{"compound": "Cl on O's site in amorphous InGaZnO4 of low density (4.75 g/cm³)", "system": "charge -1, as a chloride ion, with two electrons trapped near it, with Cl bonded to Zn at 2.42 Å, In at 2.53 Å", "method": "DFT-r2SCAN", "remark": "a learned potential made the glass; the ion has left its site, so it's more like an interstitial near a neutral vacancy", "highest harmonic vibrational frequency of the defect atoms (host fixed) [cm-1]": 207, "q_Bader of that Cl [e]": -0.65}